Simulation summary

Ge/Si(001)-2×1 with its top layer made of Ge and nothing else adsorbed, reaction SiHCl* → SiCl* + H* (decomposition of an adsorbed fragment; the group's H moves to a surface Ge atom that is two bonds from its site) bridging the two atoms of one dimer (Ge and Ge), 2.36 nm² cell by r2SCAN+rVV10 => TS bond length of the new H-Ge bond 1.73 Å, TS bond length of the scissile Si-H bond 2.06 Å, lower limit for the imaginary reaction-coordinate frequency of the activated complex 699 cm^-1